IrRuLu2 [Fm-3m, cubic], on the lattice of Sc2RuIr by HSE06 hybrid DFT → calculated electronic band gap 0.00 eV
VHf2Se4Te2 [C2/m, monoclinic] by DFT-LDA → magnetic moment per atom 0.16 μ_B/atom
InGa3Al2N6 [C222], -2% biaxial strain in the (001) plane by r2SCAN meta-GGA → strain energy Es 7.828 meV atom⁻¹, direction-averaged in-plane stress σip (positive for tension) -5.509 GPa
MnRb2Cl4 [I4/mmm, tetragonal] by HSE06 hybrid DFT → magnetic moment per atom 0.71 μ_B/atom
Zn5Zr4Hf [P4/mmm, tetragonal], -1.6% uniaxial strain along [100] by r2SCAN meta-GGA → density of states N(E) averaged over approximately EF ± 0.2 eV 0.254 states/eV per atom, strain energy Es 1.062 meV atom⁻¹, uniaxial stress σ (positive in tension) -1.219 GPa
Co3HfSi4 [Pm, monoclinic] by GGA-PBEsol → mean atomic volume 13.2 A^3/atom
Ru3Si [Fm-3m, cubic] by SCAN+rVV10 → magnetic moment per atom 0.67 μ_B/atom
Sc6TeO12 [R-3, rhombohedral] by SOGGA11-X → calculated electronic band gap 7.77 eV
CO2 [R-3m, rhombohedral] by HSE06+D3 → calculated electronic band gap 8.37 eV
CrIr2Rh [P4/mmm] by PET-OMat-S (machine-learned potential) → arithmetic mean of the Voigt and Reuss shear moduli 188.4 GPa, Young's modulus (Voigt–Reuss–Hill average) 461.4 GPa, C11 461.3 GPa, C12 192.4 GPa, C13 189.4 GPa, C33 445.1 GPa
Sn2Cu2YBa [P-3m1, trigonal], on the lattice of BaYCu2Pb2 by vdW-DF-cx → calculated electronic band gap 0.00 eV
Al4CoPt5 [P4/mmm, tetragonal] by GGA-PBEsol → mean atomic volume 14.0 A^3/atom